DFT results

Formula  Symmetry  Functional  Elastic tensor component C44 [GPa]  Poisson's ratio (Voigt–Reuss–Hill average)  Longitudinal sound velocity v_l (polycrystalline) [km s⁻¹]  S-wave velocity of the polycrystalline material [km s⁻¹]  θ_D from elastic constants [K]
AuHf8Ru3  P4/mmm  DFT-HSE06  87.04  0.265  4.347  2.459  304.7
Ni5Pd3  P4/mmm  EAM (force field)  81.13  0.345  4.664  2.271  326.8